{"formula": "La8IrPt3Te4", "sg": "#166", "xc": "r²SCAN+rVV10", "real permittivity ε′ at 633 nm": 4.8, "imaginary part of the dielectric function at 633 nm": 3.7}
{"formula": "Ag4SnSb", "sg": "#123", "xc": "r²SCAN", "D(E_F) with spin-orbit interaction [per eV per atom]": 0.36}
{"formula": "Ni2HfGa", "sg": "Fm-3m", "xc": "r²SCAN", "Ni 3d electron count per atom (filled states)": 8.8, "nickel 3d band centre (filled states only, Fermi level at zero) [eV]": -2.24, "Hf 5d electron count per atom (filled states)": 3.2, "hafnium 5d band centre (filled states only, Fermi level at zero) [eV]": -3.13, "Ga 4s electron count per atom (filled states)": 1.1, "gallium 4s band centre (filled states only, Fermi level at zero) [eV]": -7.67}
{"formula": "Ca2CoAl4Ge2", "sg": "#139", "xc": "r²SCAN", "ΔH_f [eV/atom]": -0.56}
{"formula": "ScPdGa3", "sg": "#221", "xc": "r²SCAN", "colour parameter L*": 78, "CIELAB red-green coordinate a*": 1, "b* value": 0.00, "chroma (C*_ab)": 1}
{"formula": "FeCuSn4", "sg": "#140", "xc": "r²SCAN + SOC", "orbital magnetic moment of iron with spins along c [Bohr magnetons]": 0.081, "μ_orb of Fe (spins ∥ a) [Bohr magnetons]": 0.080}
{"formula": "Ta5Ga2Sb", "sg": "Fmmm", "xc": "r²SCAN", "theoretical band gap with SOC [eV]": 0.00}
{"formula": "CsBC3BrF9", "sg": "P213", "xc": "r²SCAN", "m_e* [m_0]": 17.00}